First-principles data

Crystal; Symmetry; System; Method; Remark; Result
Pd8TeS; P-4, No. 81; -2.4% biaxial strain in the (001) plane, other dimensions held; CHGNet 0.3.0 (machine-learned potential); -; "energy relative to the unstrained cell 20.52 meV/atom; mean in-plane stress, positive in tension -8.799 GPa"
ZnAl2Se4; P-42m, No. 111; +1.5% uniaxial strain along [110]; LDA; -; "energy relative to the unstrained cell 1.424 meV/atom; uniaxial stress, positive in tension 1.335 GPa"
Li4Cl3Br; Pm-3m, No. 221; +2.4% biaxial strain in the (001) plane, other dimensions held; r²SCAN; -; "energy relative to the unstrained cell 4.507 meV/atom; mean in-plane stress, positive in tension 1.577 GPa"
MgZn2SeTe2; P3m1, No. 156; +2.4% uniaxial strain along [0001]; r²SCAN; -; "energy relative to the unstrained cell 3.822 meV/atom; uniaxial stress, positive in tension 1.851 GPa"
HgTl2PbCl4; C2/m, No. 12; -3% biaxial strain in the (100) plane; GGA-PBEsol; -; "energy relative to the unstrained cell 4.486 meV/atom; mean in-plane stress, positive in tension -0.817 GPa"
BeCdSe2; Cm, No. 8; -1.5% biaxial strain in the (010) plane; mBEEF; -; "energy relative to the unstrained cell 4.274 meV/atom; mean in-plane stress, positive in tension -1.953 GPa"
RbLaIn2Cl6; R3, No. 146; +1.6% biaxial strain in the (10-10) plane, other dimensions held; r²SCAN+rVV10+SOC; doubtful: it relaxed to a cell whose proportions differ from the given one's by over 8%; "energy relative to the unstrained cell 1.341 meV/atom; mean in-plane stress, positive in tension 0.396 GPa"
4H-Ge; -; -2.4% uniaxial strain along [11-20]; r²SCAN+D3(BJ); -; "energy relative to the unstrained cell 6.225 meV/atom; uniaxial stress, positive in tension -3.714 GPa"
Ge3C; R3m; -2.25% uniaxial strain along [11-20], other dimensions held; PET-OMat-S (machine-learned potential); -; "energy relative to the unstrained cell 3.691 meV/atom; uniaxial stress, positive in tension -3.019 GPa"
PbCdSe2; R-3m; +2% uniaxial strain along [0001], other dimensions held; GGA-PBEsol; -; "energy relative to the unstrained cell 2.435 meV/atom; uniaxial stress, positive in tension 1.692 GPa"
SiGe; P63mc; +0.5% biaxial strain in the (10-10) plane; PET-MAD-S 1.6 (machine-learned potential); -; "energy relative to the unstrained cell 0.655 meV/atom; mean in-plane stress, positive in tension 0.900 GPa"
Mn3Pt2; P4/mmm, No. 123; +2% uniaxial strain along [100], other dimensions held; r²SCAN; "not the ground state; doubtful"; "energy relative to the unstrained cell 6.063 meV/atom; uniaxial stress, positive in tension -0.804 GPa"
In3Al3NP5; P3m1, No. 156; +1% uniaxial strain along [1-100]; r²SCANh; -; "energy relative to the unstrained cell 0.865 meV/atom; uniaxial stress, positive in tension 1.264 GPa"
La2GeMoO8; I-4, No. 82; +1.6% biaxial strain in the (001) plane; r²SCAN; -; "energy relative to the unstrained cell 4.871 meV/atom; mean in-plane stress, positive in tension 3.499 GPa"
CuAl2-type Ta2Ni; I4/mcm; -1.5% biaxial strain in the (001) plane; EAM (force field); -; "energy relative to the unstrained cell 5.482 meV/atom; mean in-plane stress, positive in tension -3.749 GPa"
cubic CeO2; -; +0.75% uniaxial strain along [001]; PET-OMat-S+D3(BJ) (machine-learned potential); -; "energy relative to the unstrained cell 0.695 meV/atom; uniaxial stress, positive in tension 2.228 GPa"
greenockite (CdS); -; +3% uniaxial strain along [0001], other dimensions held; Stillinger-Weber (force field); -; "energy relative to the unstrained cell 8.308 meV/atom; uniaxial stress, positive in tension 3.521 GPa"
BaSr5SSe3Te2; Cm, No. 8; -1.6% uniaxial strain along [100]; SOGGA; -; "energy relative to the unstrained cell 2.199 meV/atom; uniaxial stress, positive in tension -1.386 GPa"
wurtzite BeTe; P63mc; +1.2% biaxial strain in the (0001) plane; GFN1-xTB (tight binding); -; "energy relative to the unstrained cell 4.060 meV/atom; mean in-plane stress, positive in tension 2.478 GPa"
1T-HfS2; P-3m1; +1.5% uniaxial strain along [11-20]; PET-OMat-S+D3(BJ) (machine-learned potential); -; "energy relative to the unstrained cell 1.910 meV/atom; uniaxial stress, positive in tension 1.882 GPa"
Rb3TeF; Pm-3m, No. 221; +1% biaxial strain in the (001) plane; PET-OMAD-S (machine-learned potential); -; "energy relative to the unstrained cell 0.727 meV/atom; mean in-plane stress, positive in tension 0.344 GPa"
rhombohedral WS2; -; -2.4% uniaxial strain along [1-100], other dimensions held; GFN1-xTB (tight binding); doubtful: it relaxed to a cell whose proportions differ from the given one's by over 8%; "energy relative to the unstrained cell 6.705 meV/atom; uniaxial stress, positive in tension -5.460 GPa"
B3As2Sb; Imm2, No. 44; +3% uniaxial strain along [010]; TM; -; "energy relative to the unstrained cell 10.53 meV/atom; uniaxial stress, positive in tension 7.450 GPa"
Ag2In2SeS3; C2, No. 5; +0.5% biaxial strain in the (001) plane; GGA-PBEsol; -; "energy relative to the unstrained cell 0.236 meV/atom; mean in-plane stress, positive in tension 0.306 GPa"